Within r2SCAN, YSc2ZrN4 (P2/m) is found to have a plasma frequency of 4.98 eV, a rms Fermi velocity of 8.85 ×10⁵ m/s, a resistivity times mean free path of 17.6 ×10⁻¹⁶ Ω m², a lowest plasma frequency of 4.80 eV, a highest plasma frequency of 5.11 eV and a resistivity times mean free path along best axis of 17.1 ×10⁻¹⁶ Ω m².

BaNi4Ga2 (P42/mnm) was studied in r2SCAN, where its plasma frequency equals 3.26 eV, its rms Fermi velocity equals 3.61 ×10⁵ m/s, its resistivity times mean free path equals 18.6 ×10⁻¹⁶ Ω m², its lowest plasma frequency equals 2.65 eV, its highest plasma frequency equals 4.22 eV and its resistivity times mean free path along best axis equals 10.9 ×10⁻¹⁶ Ω m².

Mn2Al3 (P-1) was studied in r2SCAN, where its plasma frequency equals 2.34 eV, its rms Fermi velocity equals 2.66 ×10⁵ m/s, its resistivity times mean free path equals 26.1 ×10⁻¹⁶ Ω m², its lowest plasma frequency equals 2.04 eV, its highest plasma frequency equals 2.65 eV and its resistivity times mean free path along best axis equals 21.5 ×10⁻¹⁶ Ω m².

Within r2SCAN, tetragonal NiRh₄Pt₄ (I4/mmm, tetragonal) is found to have a plasma frequency of 6.11 eV, a rms Fermi velocity of 4.28 ×10⁵ m/s, a resistivity times mean free path of 6.34 ×10⁻¹⁶ Ω m², a lowest plasma frequency of 6.09 eV, a highest plasma frequency of 6.14 eV and a resistivity times mean free path along best axis of 6.19 ×10⁻¹⁶ Ω m².